DFT results

r2SCAN gives Li3CuWO5 [#2] a theoretical smallest direct band-gap energy Eg,dir of 1.43 eV.
HSE06 gives Ba2TiO4 [#42] a theoretical smallest direct band-gap energy Eg,dir of 3.82 eV.
r²SCAN+U predicts that LiV2O4 [#76] has a theoretical smallest direct band-gap energy Eg,dir of 0.34 eV.
HSE06 gives NaMgP [#129] a theoretical smallest direct band-gap energy Eg,dir of 2.43 eV, a mass density of 2.04 g/cm³ and an energy above the convex hull of competing phases of -101 meV/atom.
HSE06 predicts that MgAlSiN3 [#4] has a theoretical smallest direct band-gap energy Eg,dir of 5.82 eV, a mass density of 3.20 g/cm³ and an energy above the convex hull of competing phases of 1 meV/atom.
HSE06 predicts that Rb3Cu3As2 [#166] has a theoretical smallest direct band-gap energy Eg,dir of 2.07 eV, a mass density of 4.42 g/cm³ and an energy above the convex hull of competing phases of -49 meV/atom.
r2SCAN predicts that Na2FeO3 [Cmcm] has a theoretical smallest direct band-gap energy Eg,dir of 0.87 eV.
r²SCAN+rVV10 gives NaH2PO4 [#43] a theoretical smallest direct band-gap energy Eg,dir of 6.43 eV.